Computed values

PET-OMAD-S+D3(BJ) (machine-learned potential) gives ZrSnS3Se (space group P3m1) (at 6 GPa) a volume of 19.4 Å³/atom.
HSE06@PBE gives Zr3Ge3N8 (space group R3) a calculated band gap of 3.40 eV.
HSE06@PBE predicts that SnGe2Se3 (space group Cm) has a calculated band gap of 0.18 eV.
DFT (LDA) predicts that Ga3Al3Sb3Bi2As (space group Cm) has a volume of 27.8 Å³/atom.
DFT (PBEsol) predicts that a free-standing 2D crystal of SbGaSe2Te (biaxial strain ε∥ = -0.5%) has an energy relative to the unstrained cell of 0.538 meV/atom and a mean in-plane stress, positive in tension of -0.494 N/m.
PBE+U predicts that Sr3ZrMn2O9 (space group P63/mmc) has a formation energy of -2.92 eV/atom.
AM05 gives HfZrTi2O8 (space group Cmm2) (+0.5% [100] uniaxial strain) a calculated smallest direct gap of 2.356 eV.
DFT (PBEsol) gives anatase-type SnO2 (space group I41/amd) a static dielectric constant of 9.6. In experiments on SnO2 (P42/mnm), the static permittivity is 9 (ceramic).